Calculated properties

α-cristobalite SiO2(101) with a single-silanol density of 4.9 nm⁻², band of the O-H stretch of hydrogen-bonded OH bonded to Si (the 3rd highest in wavenumber of 4 such; one mode per cell) at the reacting site before the step Si-O-H* + HfCl4 → Si-O-HfCl3* + HCl (earlier: SiCl4 binds at O-H and loses Cl as HCl, then H2O replaces the grafted group's Cl with OH, releasing HCl (three times)), A_cell = 1.6 nm²
functional: PBEsol
remark: not checked against measurements
infrared intensity (per cell, field normal to the surface): 120 km/mol